{"compound": "amorphous InGaZnO4 with 6.9 OH groups/nm²", "system": "C atom (in CH3Ga; bonded to 3 H and Ga) of the adsorbed product of the step O-H* + O-GaMe2* → (O)2GaMe* + CH4 (earlier: GaMe3 binds at O-H and loses Me as CH4), coverage = 0.86/nm2", "method": "PBEsol ΔSCF on r²SCAN+rVV10 geometries", "remark": "its lab check passed, but had no case like this; one small patch, and a learned potential made the glass; the surface is metastable, as it has a lower form; the product may have lower forms", "C 1s core-electron binding energy (CEBE) from the adsorbate-free substrate's vacuum level on a scale anchored to one measured line [eV]": 289.19}
{"compound": "calcium-substituted bulk GaN in the graphite-like hexagonal phase (sheets held planar, 6.25% of cations substituted, compensated by removing 2.08% of the nitrogen)", "system": "cell and ions relaxed to zero stress, single Ga45Ca3N47 SQS cell", "method": "PBEsol", "remark": "not checked against measurements", "ΔE relative to wurtzite [meV per formula unit]": 382.1}
{"compound": "gas-phase reaction WHCl5 → WCl5 + H", "method": "a collision-limit estimate on ωB97M(2)//PBE0-D3(BJ)", "remark": "not checked against measurements; spin-orbit coupling is treated only roughly", "upper limit of log10 k∞ (k∞ in s⁻¹) at 200 °C": 0.6, "upper limit of log10 k∞ (k∞ in s⁻¹) at 300 °C": 3.3, "upper limit of log10 k∞ (k∞ in s⁻¹) at 400 °C": 5.2}
{"compound": "hydroxylated monoclinic HfO2(-111) with 2.3×10¹⁴ terminal and 2.3×10¹⁴ bridging OH/cm²", "system": "etch step *Hf + *OH + HI(g) → *Hf-I + H2O(g) (HI turning OH into H2O), 1.31 nm² supercell", "method": "ωB97M-V//r²SCAN+rVV10", "remark": "not checked against measurements; no saddle was found; the barrier from the intact adsorbed state is unknown", "overall barrier including desorption (largest rise from any state to a later one) [eV]": 1.20}
{"compound": "silanol-terminated alpha-cristobalite SiO2 (101) surface, 4.9 OH nm⁻², all single silanols", "system": "etch step (*O)2SiF2 + H(g) → (*O)SiHF2 + *O• (H• breaking the Si-O back bond, from the Si side; once the site has reacted with 1 HF), 1.63 nm² supercell", "method": "transition-state theory on HSE06-D3(BJ)//r²SCAN+rVV10 with a ωB97M-V cluster correction", "remark": "r2SCAN+rVV10 missed its lab check on barriers; semilocal DFT tends to lower or remove radicals' barriers", "log10 of the rate per empty site in s⁻¹ for gas-phase reactant at 1 Torr crossing the barrier at 25 °C": -41.6, "log10 of the rate per empty site in s⁻¹ for gas-phase reactant at 1 Torr crossing the barrier at 250 °C": -21.5, "log10 of the rate per empty site in s⁻¹ for gas-phase reactant at 1 Torr crossing the barrier at 600 °C": -10.9}
{"compound": "fcc Cu(111) / 1 atomic plane of hcp Ru(0001) / fcc Cu(111) junction", "system": "bottom-to-top order, 13:12:13 commensurate interface supercell (surface cells per layer), max. strain 1.8%, layer-to-layer twist of close-packed rows 16°, then 16°, top and bottom electrodes aligned", "method": "r²SCAN", "remark": "an idealized interface; a layer is distorted or partly rebuilt; a lower structure may exist", "electrons lost per unit area by the lower Cu (Bader analysis, negative if gained) [e/nm²]": 0.7, "net charge per unit area of the Ru from Bader analysis [e/nm²]": -1.4, "top Cu net Bader charge per unit interface area [e/nm²]": 0.7}
{"compound": "ZrSi2", "space_group": "Cmcm", "system": "migration of a lattice Zr atom into a neighboring V_Zr site, jump vector (-1, 0, 0) in fractional coordinates, jump length 3.69 Å", "method": "LAK + a wind-force scattering model", "remark": "the same calculation in r2SCAN missed its lab check; its sign is often wrong in transition metals", "electromigration wind-force coefficient K, Z*_wind × ρ, with j parallel to the jump vector (negative = force in the direction of electron flow) [μΩ cm]": -185}
{"compound": "wurtzite AlN", "space_group": "P63mc", "system": "interstitial hafnium, in the lowest-energy configuration along its migration path", "method": "r²SCAN", "remark": "a rival form or path lies close; not checked against measurements", "minimum principal component of the elastic dipole tensor, charge state +2, Fermi level at the valence band maximum (positive for expansion) [eV]": 22.4, "intermediate principal value of the elastic dipole tensor (positive = expansive) for charge state +2, Fermi level at the VBM [eV]": 22.7, "highest elastic dipole principal value for the defect with charge +2, Fermi level at the top of the valence band (expansion positive) [eV]": 43.9}
{"compound": "interstitial Ta in amorphous W2N", "system": "largest-void insertion with ionic relaxation, mean of the per-site values", "method": "r²SCAN", "remark": "a learned potential made the glass", "net Bader charge on Ta in the relaxed resting position [e]": 1.71, "volume of the Bader basin of Ta at its resting site [Å^3]": 12.2, "atomic magnetic moment of Ta at a local energy minimum [Bohr magnetons]": 0.0, "equilibrium distance between Ta and the closest atom [Å]": 2.03}
{"compound": "Si2N2O", "space_group": "Cmc21", "system": "oxygen-on-nitrogen antisite, charge +1, atom: Si with 2 O at 1.60 to 1.80 Å and 2 N at 1.69 Å, 1.8 Å from the defect", "method": "r²SCAN", "net Bader charge on Si in the ground state [e]": 3.14, "defect-induced change in the Bader charge on silicon [e]": 0.01}
{"compound": "bare silicon (001) surface with a 2×1 reconstruction", "system": "band of the bend of SiH bonded to C and two Si (mixed with the C-Si stretch of SiH3 bonded to C; skeletal bend at C bonded to four Si; the higher in wavenumber of 2 such; one mode per cell) at the reacting site after the step SiH4(g) → SiH3* + H* (at the two atoms of one dimer (bare Si and bare C)), 2.4 nm² surface cell", "method": "PBEsol", "remark": "the product may have lower forms", "harmonic normal-mode frequency [cm⁻¹]": 783}
{"compound": "Mo", "space_group": "Im-3m", "system": "kink in the [1-11]-directed step bounding the (110) terrace, unreconstructed, from vicinal (13 11 -4), kink spacing 9.0 Å, terrace width 9.2 Å, averaged over Mo atoms with coordination number 8 (cutoff 3.25 Å)", "method": "PBEsol", "outward relaxation perpendicular to the vicinal surface relative to the bulk-terminated position [Å]": -0.20, "mean bond strain with respect to the bulk crystal [%]": -2.9, "ε_d − E_F (occupied states only) [eV]": -2.22}
{"compound": "reaction Ru(tmm)(CO)2* → Ru(tmm)(CO)* + CO* on Ru(0001)", "system": "tmm: trimethylenemethane", "method": "r²SCAN+rVV10//rev-vdW-DF2", "remark": "this method puts whole depositions too far uphill", "ΔE_rxn (species adsorbed separately) [eV]": -0.47}
{"compound": "β-Si3N4", "space_group": "P63/m", "system": "complex formed by interstitial hydrogen and a carbon-on-silicon substitution, energetically preferred configuration in each charge state", "method": "r²SCAN", "remark": "not checked against measurements", "trace of the relaxation volume tensor for q = -1, E_F at the VBM [Å^3]": -2.9, "relaxation volume in charge state -1 with the Fermi level at the conduction band minimum [Å^3]": -5.2, "formation energy shift per percent of tensile biaxial (001) strain, q = -1, at E_F = E_V [meV/%]": -66, "lowest slope of formation energy vs. tensile strain among defect orientations, uniaxial stress along [100], charge -1, Fermi level at the valence band maximum [meV/%]": -80, "upper limit over orientations of the formation energy vs. tensile strain slope, uniaxial stress along [100], charge -1, Fermi energy at the valence band edge [meV/%]": 40}
{"compound": "amorphous InGaO_x (In/Ga = 2/1)", "system": "11 non-hydroxyl O atoms (those within 4 Å of the defect) at interstitial H (charge +1; as a hydroxyl; nearest metals Ga at 2.3 Å, Ga at 2.5 Å, In at 2.7 Å, In at 3.1 Å and In at 3.3 Å)", "method": "r²SCAN", "remark": "not checked against measurements; a learned potential made the glass; includes a lasting rearrangement of the glass; without the cell's charged background, about 0.2 eV higher per unit of positive charge", "mean initial-state chemical shift in O 1s binding energy with respect to the same sites in the defect-free host [eV]": -0.03}
{"compound": "β-ZrF4 (-111) facet", "system": "reaction Zr* + 4 F* + 3 HCl(g) → Zr vacancy + ZrFCl3(g) + 3 HF(g) at a top Zr atom (originally bonded to 6 F), 1.80 nm² supercell", "method": "rev-vdW-DF2//r²SCAN+rVV10", "remark": "r2SCAN+rVV10 missed its lab check on which materials etch", "overall reaction energy, normalised to the number of atoms removed [eV]": 2.70}
{"compound": "gaseous CoClBr2⁻", "system": "quartet, anion of: dibromochlorocobalt", "method": "ωB97X-D3(BJ)", "vibrational zero-point energy [eV]": 0.068}
{"compound": "the aqueous cleavage of the Si-Sb bond of SiH2(OH)-SbH2 (a cluster model of antimony-doped silicon) by F⁻", "system": "3 further explicit waters, etchant at 1 mol/L, associative path", "method": "ωB97M-V/SMD//B3LYP-D4", "remark": "this method missed its lab check", "largest free energy barrier at 25 °C measured from the reactants or any preceding minimum [kJ mol⁻¹]": 41.6, "log10(k_Eyring/s⁻¹) per bond at 25 °C with 1 mol/L etchant": 5.5, "log k_2 (Eyring, per bond, k_2 in M⁻¹ s⁻¹, 25 °C, infinite dilution)": 5.5}
{"compound": "gaseous Cp", "system": "name: cyclopentadienyl radical", "method": "r²SCAN-D4//ωB97X-D3(BJ)", "remark": "this method's mean absolute error is over its lab check's limit", "electron affinity E(optimized neutral) − E(optimized anion) [eV]": 1.69}
{"compound": "gaseous InMe2(hfac)", "system": "name: (hexafluoroacetylacetonato)dimethylindium", "method": "ωB97X-D3(BJ)", "vibrational zero-point energy [eV]": 3.790}
{"compound": "clean (0001) surface of cobalt", "system": "Cl atom (in Cl2Si; bonded to Si, and to Co of the surface) of reacted Si2Cl6 (split into Cl3Si2 (on Co) and 3 × Cl (on Co)), coverage = 1.19/nm2", "method": "PBEsol ΔSCF on r²SCAN+rVV10 geometries", "remark": "not checked against measurements; other products may be lower", "Cl 2p3/2 binding energy plus the adsorbate-free surface's work function minus the 2p3/2 binding energy of Cl bonded to Si in gaseous Si2Cl6 [eV]": -2.39}
{"compound": "amorphous In-Ga-Zn oxide (In:Ga:Zn = 1:1:2)", "system": "O atom (bonded to 2 Ga and 2 Zn; 2.89 Å from the defect) at interstitial H (charge -1; as H on metal; nearest metals Zn at 1.7 Å, In at 1.9 Å, Zn at 3.2 Å, Ga at 3.3 Å and Ga at 3.3 Å)", "method": "r²SCAN", "remark": "not checked against measurements; a learned potential made the glass; usually not the lowest form at this charge; without the cell's charged background, about 0.2 eV higher per unit of positive charge; with the core hole its sign may differ", "initial-state O 1s core-level binding energy shift relative to the O average in the defect-free film [eV]": 0.65, "initial-state O 1s core-level binding energy shift relative to the same atom in the defect-free structure [eV]": -0.06}
{"compound": "hydroxylated rutile SnO2(110), with 4.7 terminal OH and 4.7 bridging OH per nm², after adsorbing 4.7 HCl per nm²", "system": "1.29 nm² supercell", "method": "r²SCAN+rVV10", "remark": "sensitive to the slab's thickness", "⟨q_Bader⟩, added H, CN_O = 1 [e]": 0.62, "mean bonded H-O interatomic distance, added H attached to 1 O [Å]": 0.979}
{"compound": "Ge on Sn's site beside a vacancy of S in free-standing monolayer 1T-SnS2", "method": "HSE06", "remark": "such values missed their lab check", "double donor level (+/2+) above E_v [eV]": 1.04, "double donor level (+/2+) below E_c [eV]": 1.48, "charge-state transition energy E(+2/+1) on the absolute vacuum scale [eV]": -6.40, "donor level (0/+) above E_v [eV]": 1.33, "donor ionization energy (0/+) [eV]": 1.19, "charge-state transition energy E(+1/0) on the absolute vacuum scale [eV]": -6.11}
{"compound": "gas-phase abstraction Ru(EtCp)(dmpd) + OH → Ru(cyclo[C(CH2CH2)CHCHCHCH])(dmpd) + H2O", "system": "dmpd: 2,4-dimethylpentadienyl", "method": "transition-state theory with Eckart tunneling on ωB97M-V//ωB97X-D3(BJ)", "remark": "not checked against measurements; overstated, as the saddle lies below the reactants; the pair may be trapped as a complex", "log10 of the per-collision reaction probability at 100 °C in the high-pressure limit": -2.6, "log10 of the per-collision reaction probability at 200 °C in the high-pressure limit": -3.0, "log10 of the per-collision reaction probability at 300 °C in the high-pressure limit": -3.2, "log10 of the per-collision reaction probability at 400 °C in the high-pressure limit": -3.4}
{"compound": "inward transport of oxygen atoms at the (111)-oriented iridium surface", "system": "initial state: most stable subsurface site down to 2.15 Å, final state: most stable site 2.15–4.3 Å deep, moving atom: the most weakly adsorbed of 6 O per cell (10.3 nm⁻²), others remain adsorbed", "method": "r²SCAN+rVV10 + harmonic transition-state theory on rescaled rev-vdW-DF2 geometries and vibrations", "remark": "not checked against measurements", "log10 of the rate coefficient in 1/s at 200 °C": -20.9, "log10 of the rate coefficient in 1/s at 300 °C": -15.0, "log10 of the rate coefficient in 1/s at 400 °C": -10.8}
{"compound": "gaseous Zr(tBu)Cl3", "system": "name: (tert-butyl)trichlorozirconium", "method": "binary-encounter-Bethe (BEB) theory on Hartree-Fock orbitals with an ωB97M-V threshold", "remark": "not checked against measurements; Hartree-Fock's electronic state may differ from DFT's", "total electron-impact ionization cross section at 10 eV [Å²]": 0.178, "total electron-impact ionization cross section at 12 eV [Å²]": 0.508, "total electron-impact ionization cross section at 15 eV [Å²]": 2.32, "total electron-impact ionization cross section at 20 eV [Å²]": 7.76, "total electron-impact ionization cross section at 30 eV [Å²]": 15.3, "total electron-impact ionization cross section at 50 eV [Å²]": 21.6}
{"compound": "4H-SiC", "system": "complex formed by an oxygen-on-carbon substitution and an oxygen-on-carbon substitution, 4H polytype, charge +1, spin 1/2, on the hexagonal site of C and the hexagonal site of C, about C1 symmetry, nucleus: Si with 1 O at 1.68 Å, 2 C at 1.87 to 1.88 Å and 1 Si at 2.36 Å, 3.06 Å from the atom with the most spin", "method": "HSE06", "remark": "this charge is never the stable one", "site spin magnetisation (Voronoi-cell integration) [electrons]": 0.081, "s-orbital spin population in the atom's PAW sphere [electrons]": 0.006, "p contribution to the site's PAW-sphere spin magnetisation [electrons]": 0.026, "integrated d spin density inside the atomic PAW sphere [electrons]": 0.004}
{"compound": "elementary step CH3CH2C* + * → CH3CHC* + H* on TaSi2(10-12) with Si termination", "method": "harmonic transition-state theory on RPBE//rev-vdW-DF2", "log10 k_f(200 °C) in s⁻¹": 4.2, "log10 k_f(300 °C) in s⁻¹": 5.7, "log10 k_f(400 °C) in s⁻¹": 6.8, "log10 of the site-normalized backward rate constant in s⁻¹ at unit coverages, 300 °C": 7.3}
{"compound": "a (001) superlattice of rutile TiO2 and SiO2", "system": "7 and 1 cation planes in turn, stress-free, space group C2/m, the ideal rutile cell's axes a ≤ b", "method": "PBEsol", "remark": "not checked against measurements", "a [Å]": 4.548, "b-axis lattice constant [Å]": 4.548, "c [Å]": 2.914, "volume per formula unit [Å^3]": 30.14, "largest absolute difference between a cell angle and 90° [°]": 0.3}
{"compound": "cleavage of the Si–Ge bond by aqueous OH⁻ in the SiH2F-GeH3 cluster model of SiGe", "system": "associative pathway, 3 additional explicit waters, etchant concentration 1 mol/L", "method": "PBE0-D3(BJ)/SMD//B3LYP-D4", "remark": "this method missed its lab check; no saddle was found, so a constrained structure stands in for it; in ωB97M-V/SMD it lies below a neighboring minimum, so is no barrier from that side", "Gibbs free energy of the first transition state (Si-O bond formation and H transfer) relative to the separated reactants at 25 °C [kJ mol⁻¹]": 31.5}
{"compound": "gaseous HfH(NMe2)3⁻", "system": "doublet, anion of: tris(dimethylamido)hydridohafnium", "method": "ωB97X-D3(BJ)", "remark": "more diffuse functions might bind the anion more; the ion is at best metastable", "largest N–Hf–N bond angle [°]": 117}